Calculated properties

- Ti on Zr's site in a stack of amorphous ZrO2 between TiN(001) electrodes with 5.2 more O per nm², 2.3 Å from the electrode's outer plane at interface 1, at a site bonded to 1 N + 6 O, 8.6×10¹³ per cm²: DFT (r2SCAN) (remark: one site in one model) defect-to-electrode electron transfer (Bader charge analysis) -0.03, d_min of the Ti atom (bond to O) 1.800 Å, net atomic charge of Ti from Bader analysis 2.31 e
- C on O's site in a stack of monoclinic HfO2(001) between TiN(111) electrodes, 1.4 Å from the electrode's outer plane at interface 1, at a site bonded to 2 Hf + 1 Ti, 6.3×10¹³ per cm²: DFT (PBEsol) (remark: one site in one model; the defect moves or rebonds away from this site) defect-to-electrode electron transfer (Bader charge analysis) -0.67, net atomic charge of C from Bader analysis -1.90 e